## the reaction N2* → 2 N* on Ru(0001) precovered with 11.8 F per nm², 1.02 nm² cell
harmonic transition-state theory on optB88-vdW//rev-vdW-DF2 results
remark: the same calculation in rev-vdW-DF2 missed its lab check on clean surfaces' barriers
log10 kf(200 °C) in s⁻¹: -25.8
log10 kf(300 °C) in s⁻¹: -19.2
log10 kf(400 °C) in s⁻¹: -14.6
log₁₀(k_−1/s⁻¹), reverse step, per site with θ = 1 for each reacting adsorbate, T = 300 °C: -16.1
log10 of the reactive sticking coefficient at 300 °C, neglecting site blocking by the layer: -31.6